DFT results

Crystal  Symmetry  System  Theory  Remark  Formation energy [eV per atom]
Cd3ZnSe4  P21  -  r²SCAN  -  -0.77
GeHfCSn  P3m1  -  r²SCAN  -  0.43
TaMoS4  -  sheet  GGA-PBEsol  doubtful: it includes the strain energy of another functional's geometry  -1.02
BiMn2SbO6  R3  -  GGA-PBE  -  -1.43